Calculations on Ru8Ga (space group I4/mmm) with DFT (PBEsol) yield a C33 of 482.0 GPa, a C44 of 195.2 GPa, an isotropic Poisson ratio (VRH) of 0.273, a polycrystalline longitudinal sound velocity of 6.505 km/s, a shear sound speed (polycrystalline) of 3.635 km/s and a Debye temperature derived from elastic moduli of 506.0 K.
With DFT (PBEsol), we obtain for Mo2WGe2 (space group P4/mbm) a C33 of 315.4 GPa, a C44 of 138.1 GPa, an isotropic Poisson ratio (VRH) of 0.345, a polycrystalline longitudinal sound velocity of 5.419 km/s, a shear sound speed (polycrystalline) of 2.638 km/s and a Debye temperature derived from elastic moduli of 357.9 K.
With r2SCAN meta-GGA, we obtain for TiPd2O6 (space group P-31m) a C33 of 251.1 GPa, a C44 of 153.7 GPa, an isotropic Poisson ratio (VRH) of 0.289, a polycrystalline longitudinal sound velocity of 7.716 km/s, a shear sound speed (polycrystalline) of 4.200 km/s and a Debye temperature derived from elastic moduli of 639.4 K.
Calculations on Zr2Ni4GaSb (space group P-3m1) with DFT (PBEsol) yield a C33 of 245.2 GPa, a C44 of 72.68 GPa, an isotropic Poisson ratio (VRH) of 0.309, a polycrystalline longitudinal sound velocity of 5.566 km/s, a shear sound speed (polycrystalline) of 2.926 km/s and a Debye temperature derived from elastic moduli of 396.3 K.
Calculations on V2AuAl (space group I4/mmm) with r2SCAN meta-GGA yield a C33 of 310.7 GPa, a C44 of 119.5 GPa and an isotropic Poisson ratio (VRH) of 0.360.
With r2SCAN meta-GGA, we obtain for Ag2SrO2 (space group P-3m1) a C33 of 110.5 GPa, a C44 of 39.47 GPa, an isotropic Poisson ratio (VRH) of 0.354, a polycrystalline longitudinal sound velocity of 4.407 km/s, a shear sound speed (polycrystalline) of 2.094 km/s and a Debye temperature derived from elastic moduli of 278.8 K.
With r2SCAN meta-GGA, we obtain for Ta3Ru4Ti (space group I4/mmm) a C33 of 358.6 GPa, a C44 of 88.81 GPa, an isotropic Poisson ratio (VRH) of 0.336, a polycrystalline longitudinal sound velocity of 5.376 km/s, a shear sound speed (polycrystalline) of 2.670 km/s and a Debye temperature derived from elastic moduli of 358.6 K.
Calculations on Ir2Ga2Sn (space group P-3m1) with HSE06 hybrid DFT yield a C33 of 283.6 GPa, a C44 of 36.66 GPa, an isotropic Poisson ratio (VRH) of 0.365, a polycrystalline longitudinal sound velocity of 4.400 km/s, a shear sound speed (polycrystalline) of 2.026 km/s and a Debye temperature derived from elastic moduli of 263.7 K.
With HSE06 hybrid DFT, we obtain for Sr2IrGe (space group R3m) a C33 of 28.36 GPa, a C44 of 2.29 GPa and an isotropic Poisson ratio (VRH) of 0.332.
With r2SCAN meta-GGA, we obtain for Ba2CaO3 (space group P-3m1) a C33 of 155.1 GPa, a C44 of 48.42 GPa, an isotropic Poisson ratio (VRH) of 0.283, a polycrystalline longitudinal sound velocity of 5.123 km/s, a shear sound speed (polycrystalline) of 2.817 km/s and a Debye temperature derived from elastic moduli of 352.5 K.
Calculations on VNb3C2N2 (space group P3m1) with HSE06 hybrid DFT yield a C33 of 845.1 GPa, a C44 of 120.7 GPa, an isotropic Poisson ratio (VRH) of 0.271, a polycrystalline longitudinal sound velocity of 8.477 km/s, a shear sound speed (polycrystalline) of 4.752 km/s and a Debye temperature derived from elastic moduli of 720.3 K.
Calculations on CdScPS (space group R3m) (in the CdInPS lattice) with r2SCAN meta-GGA yield a C33 of 100.5 GPa, a C44 of 11.09 GPa, an isotropic Poisson ratio (VRH) of 0.398, a polycrystalline longitudinal sound velocity of 4.799 km/s, a shear sound speed (polycrystalline) of 1.976 km/s and a Debye temperature derived from elastic moduli of 225.9 K.
With r2SCAN meta-GGA, we obtain for MgZrZn (space group P4/nmm) (in the MgZrAg lattice) a C33 of 80.93 GPa, a C44 of 59.13 GPa, an isotropic Poisson ratio (VRH) of 0.244, a polycrystalline longitudinal sound velocity of 4.514 km/s, a shear sound speed (polycrystalline) of 2.627 km/s and a Debye temperature derived from elastic moduli of 317.6 K.
Calculations on SrCo2SiGe (space group I4mm) with DFT (PBEsol) yield a C33 of 91.09 GPa, a C44 of 81.04 GPa, an isotropic Poisson ratio (VRH) of 0.205, a polycrystalline longitudinal sound velocity of 5.292 km/s, a shear sound speed (polycrystalline) of 3.223 km/s and a Debye temperature derived from elastic moduli of 417.4 K.
With r2SCAN+D3(BJ), we obtain for zirconium disulfide (space group P6_3mc) (in the ZrSe2 lattice) a C33 of 5.78 GPa, a C44 of 3.71 GPa and an isotropic Poisson ratio (VRH) of 0.137.
With r2SCAN meta-GGA, we obtain for NbCr3Al2C2 (space group P3m1) a C33 of 350.7 GPa, a C44 of 150.3 GPa, an isotropic Poisson ratio (VRH) of 0.215, a polycrystalline longitudinal sound velocity of 8.121 km/s, a shear sound speed (polycrystalline) of 4.893 km/s and a Debye temperature derived from elastic moduli of 706.7 K.
With DFT (PBEsol), we obtain for TiW2Al2 (space group P4/mbm) a C33 of 317.1 GPa, a C44 of 143.3 GPa, an isotropic Poisson ratio (VRH) of 0.244, a polycrystalline longitudinal sound velocity of 5.842 km/s, a shear sound speed (polycrystalline) of 3.397 km/s and a Debye temperature derived from elastic moduli of 452.8 K.
Calculations on LaRhIn4Si2 (space group P4/mmm) with HSE06 hybrid DFT yield a C33 of 129.0 GPa, a C44 of 45.36 GPa, an isotropic Poisson ratio (VRH) of 0.340, a polycrystalline longitudinal sound velocity of 4.173 km/s, a shear sound speed (polycrystalline) of 2.057 km/s and a Debye temperature derived from elastic moduli of 245.1 K.
Calculations on Ba2CaSb2 (space group P-3m1) with DFT (PBEsol) yield a C33 of 50.07 GPa, a C44 of 14.64 GPa, an isotropic Poisson ratio (VRH) of 0.343, a polycrystalline longitudinal sound velocity of 3.005 km/s, a shear sound speed (polycrystalline) of 1.470 km/s and a Debye temperature derived from elastic moduli of 144.5 K.
With r2SCAN meta-GGA, we obtain for Ta2VMo5 (space group I4/mmm) a C33 of 427.4 GPa, a C44 of 79.81 GPa, an isotropic Poisson ratio (VRH) of 0.326, a polycrystalline longitudinal sound velocity of 5.682 km/s, a shear sound speed (polycrystalline) of 2.885 km/s and a Debye temperature derived from elastic moduli of 383.3 K.
With r2SCAN meta-GGA, we obtain for Ti4GaC2O (space group P-6m2) a C33 of 360.1 GPa, a C44 of 120.8 GPa, an isotropic Poisson ratio (VRH) of 0.205, a polycrystalline longitudinal sound velocity of 8.305 km/s, a shear sound speed (polycrystalline) of 5.061 km/s and a Debye temperature derived from elastic moduli of 732.1 K.
Calculations on RuTi3Al4 (space group P4/mmm) with DFT (PBEsol) yield a C33 of 153.4 GPa, a C44 of 116.3 GPa, an isotropic Poisson ratio (VRH) of 0.321, a polycrystalline longitudinal sound velocity of 6.652 km/s, a shear sound speed (polycrystalline) of 3.414 km/s and a Debye temperature derived from elastic moduli of 460.1 K.
Calculations on Sr2Ag2PSb (space group P-6m2) with DFT (PBEsol) yield a C33 of 63.18 GPa, a C44 of 28.81 GPa, an isotropic Poisson ratio (VRH) of 0.252, a polycrystalline longitudinal sound velocity of 4.031 km/s, a shear sound speed (polycrystalline) of 2.320 km/s and a Debye temperature derived from elastic moduli of 262.0 K.
With DFT (PBEsol), we obtain for W3Ru4Ti (space group I4/mmm) a C33 of 403.8 GPa, a C44 of 105.3 GPa, an isotropic Poisson ratio (VRH) of 0.358, a polycrystalline longitudinal sound velocity of 5.426 km/s, a shear sound speed (polycrystalline) of 2.549 km/s and a Debye temperature derived from elastic moduli of 349.9 K.